crystal & symmetry & functional & ΔH$_{f}$ [eV atom⁻¹] \\
\hline
HgCs$_{3}$Cl$_{5}$ & I4/mcm, tetragonal & r2SCAN+rVV10 & -1.87 \\
IrK$_{2}$Cl$_{4}$F$_{2}$ & C2/m, monoclinic & r²SCAN & -1.75 \\
CaPtH3 & C2/c & r²SCAN & -0.65 \\
Ti3MnAl2 & Cmmm & r²SCAN & -0.30 \\
PtCuSbSe$_{3}$ & P2$_{1}$2$_{1}$2$_{1}$, orthorhombic & r²SCAN & -0.34 \\
Tl$_{4}$RbBr$_{5}$ & Immm, orthorhombic & r2SCAN+rVV10 & -1.13 \\
Zn$_{5}$Cu$_{2}$Ca & Immm, orthorhombic & r²SCAN & -0.15 \\
Ga$_{6}$CuAc & P4/mmm, tetragonal & r²SCAN & -0.41 \\
Ga$_{2}$PdRhSc$_{4}$ & R$\bar{3}$m, rhombohedral & r²SCAN & -0.80 \\
Rb3ScPu2S6 & C2/m & r2SCAN+rVV10 & -1.97 \\
CoCu$_{2}$Rb$_{3}$F$_{9}$ & Cm, monoclinic & r2SCAN+U & -2.47 \\
OsHgSr$_{2}$O$_{6}$ & R3, rhombohedral & r²SCAN & -1.81 \\